HSE predicts that a (010)-oriented orthorhombic SrAgAl2Si surface (space group Imm2) (film thickness 6.6 Å) (remark: doubtful: it includes the strain energy of another functional's geometry) has a surface energy of 0.93 J m-2.

PET-OMat-S (machine-learned potential) gives the (110) surface of MgNiN (space group P4/mmm) (11.0 Å film) a surface energy of 0.76 J m-2.